Within PET-MAD-S 1.6 (machine-learned potential), AuIr<sub>2</sub>Lu<sub>2</sub>YMg<sub>3</sub> (space group Amm2) is found to have a bulk modulus of 92 GPa.
In<sub>2</sub>IrCa (space group Cmcm) was studied in PET-MAD-S 1.6 (machine-learned potential), where its bulk modulus equals 71 GPa.
Within DFT (PBEsol), In<sub>4</sub>Ag (space group I4/mmm) is found to have a bulk modulus of 52 GPa.
Ag2HgSnS3Te (space group Cm) was studied in PET-OMAD-S+D3(BJ) (machine-learned potential), where its bulk modulus equals 42 GPa.
PtTa<sub>4</sub> (space group P-1) was studied in r2SCAN meta-GGA, where its bulk modulus equals 226 GPa.
Within SevenNet-l3i5 (machine-learned potential), Fe10GaSn5 (space group Immm) (remark: doubtful: it relaxed to a cell whose proportions differ from the given one's by over 8%) is found to have a bulk modulus of 129 GPa.
Within DFT (PBEsol), MnRuCoGa (space group F-43m) is found to have a bulk modulus of 231 GPa.
In<sub>2</sub>Y<sub>3</sub>La (space group Pmc2<sub>1</sub>) was studied in MACE-MPA-0 (machine-learned potential), where its bulk modulus equals 44 GPa.
Within r2SCAN meta-GGA, AuAgRh<sub>2</sub>Ba<sub>4</sub>N<sub>2</sub> (space group I4/mmm) is found to have a bulk modulus of 63 GPa.
Within DFT (PBEsol), Pb<sub>2</sub>Ru (space group P4<sub>2</sub>/mnm) is found to have a bulk modulus of 89 GPa.
ordered Rb<sub>2</sub>Se<sub>0.5</sub>Te<sub>0.5</sub> (space group R-3m) was studied in DFT (PBEsol), where its bulk modulus equals 14 GPa.
Cd<sub>2</sub>RbCsOSe<sub>2</sub> (space group P-1) was studied in SevenNet-0 (machine-learned potential), where its bulk modulus equals 20 GPa.
Al<sub>4</sub>CdAs<sub>2</sub>P<sub>2</sub>S (space group Pm) was studied in PET-OMAD-S (machine-learned potential), where its bulk modulus equals 72 GPa.
Y2CoIr2Rh (space group C2/m) was studied in DFT (PBEsol), where its bulk modulus equals 190 GPa.
Within PET-OMat-S (machine-learned potential), SnPtSe (space group Pca2<sub>1</sub>) is found to have a bulk modulus of 104 GPa.
Within DFT (PBEsol), Al<sub>3</sub>PdSc<sub>3</sub>Si<sub>2</sub> (space group P-62m) is found to have a bulk modulus of 115 GPa.